First-principles data

DFT-PBE run on monoclinic CoGeSi3Ti (space group C2) finished: E_f = -0.2 eV/atom
r2SCAN+D3(BJ)-ATM+SOC run on Ti8Mo4CN3 (space group P-3m1) (remark: doubtful: it includes the strain energy of another functional's geometry) finished: E_f = -0.8 eV/atom